DFT-HSE06 gives tetragonal LiErO2 a formation energy from the elements of -3.07 eV per atom.
r²SCAN+rVV10 predicts that NaZnBi6 [R3m] has a formation energy from the elements of -0.07 eV per atom.
r²SCAN+U predicts that Mn5O8 [R-3] has a formation energy from the elements of -1.95 eV per atom.
r²SCANh gives B2O3 [P61] a formation energy from the elements of -2.48 eV per atom. Experiment gives B2O3 (hexagonal, P3121) a formation enthalpy of -1272.8 kJ/mol (298 K).
DFT-r2SCAN gives InWO3 [C2/m] a formation energy from the elements of -1.86 eV per atom.
r²SCAN+rVV10 predicts that WSbO5 [P1] has a formation energy from the elements of -1.98 eV per atom.
DFT-PBEsol gives Zr9CoPd9Pb8Bi [Imm2] a formation energy from the elements of -0.50 eV per atom.
DFT-r2SCAN gives HfAg2 [I4/mmm] a formation energy from the elements of 0.01 eV per atom.
DFT-r2SCAN predicts that La3V6Ge5 [P2/m] has a formation energy from the elements of -0.57 eV per atom.
DFT-r2SCAN gives Ge2NbO6 [P-1] a formation energy from the elements of -2.13 eV per atom.
DFT-r2SCAN predicts that FeRu4Al3 [P4/mmm] has a formation energy from the elements of -0.54 eV per atom.
DFT-r2SCAN predicts that VWCu2 [P-1] has a formation energy from the elements of -0.01 eV per atom.
r²SCAN+rVV10 gives Cs2ErInBr6 [I4/m] a formation energy from the elements of -1.86 eV per atom.
DFT-r2SCAN gives monoclinic MoO2 a formation energy from the elements of -2.11 eV per atom. As measured, it has a formation enthalpy of -588.9 kJ/mol, or -2.035 eV/atom (298 K).
DFT-r2SCAN gives Cu3GaO6 [P2_1/c] a formation energy from the elements of -0.93 eV per atom.
DFT-r2SCAN gives Sc2Fe3Si3 [P4/nmm] a formation energy from the elements of -0.56 eV per atom.